Computed values

With r2SCAN+rVV10, we obtain for the reaction Zr(OCH3)3* + F* → Zr vacancy + ZrF(OCH3)3(g) at a top Zr atom (originally bonded to 6 F; already out on the surface, 6.4 Å from its lattice site) on fluorinated (-111) surface of monoclinic ZrO2 with 18.0 F atoms per nm² (in a rebuilt form of the surface, 1.33 nm² cell) (remark: not checked against measurements; includes a rearrangement of the surface; the surface has many rebuilt forms, and lower ones may exist; the surface is metastable, as it has a lower form) a desorption energy of the volatile etch product of 3.63 eV.
With r2SCAN+rVV10, we obtain for the reaction SnH4* → Sn vacancy + SnH4(g) at a top Sn atom (originally bonded to 5 O and 1 F) on fluorinated rutile SnO2(110), with 9.3 F per nm² (1.29 nm² cell) (remark: not checked against measurements; a state may be metastable; sensitive to the slab's thickness; the last uptake includes an O atom's return to its site) a desorption energy of the volatile etch product of 1.05 eV.
Calculations on the reaction Hf(CH3CN)2* + 4 F* → Hf vacancy + HfF4(CH3CN)2(g) at a top Hf atom (originally bonded to 6 F) on HfF4(100) (1.52 nm² cell) with r2SCAN+rVV10 (remark: not checked against measurements; a state may be metastable) yield a desorption energy of the volatile etch product of 5.03 eV.
Calculations on the reaction Ga(CF3COO)3* → Ga vacancy + Ga(CF3COO)3(g) at a top Ga atom (originally bonded to 5 F) on 5-coordinated surface site of GaF3 (01-12) (2.01 nm² cell) with r2SCAN+rVV10 (remark: not checked against measurements; a state may be metastable) yield a desorption energy of the volatile etch product of 4.95 eV.
Calculations on the reaction Al(C2H5)2* + F* → Al vacancy + AlF(C2H5)2(g) at a top Al atom (originally bonded to 6 F) on six-coordinate site of α-AlF3(01-12) (1.92 nm² cell) with HSE06-D3(BJ)//r2SCAN+rVV10 (remark: not checked against measurements; a state may be metastable) yield a desorption energy of the volatile etch product of 3.74 eV.
With HSE06-D3(BJ)//r2SCAN+rVV10, we obtain for the reaction La(Me2amd)2* + Cl* → La vacancy + LaCl(Me2amd)2(g) (Me2amd = N,N'-dimethylacetamidinate) at a top La atom (originally bonded to 8 Cl) on (10-10) facet of LaCl3 (1.96 nm² cell) (remark: not checked against measurements) a desorption energy of the volatile etch product of 4.79 eV.
Calculations on the reaction Zr(CH3COO)3* + F* → ZrF(CH3COO)3(g) at the added Zr atom (originally bonded to 6 F) on β-ZrF4(100) with one additional formula unit of ZrF4 (1.54 nm² cell) with HSE06-D3(BJ)//r2SCAN+rVV10 (remark: not checked against measurements; crowded by its periodic images) yield a desorption energy of the volatile etch product of 3.34 eV.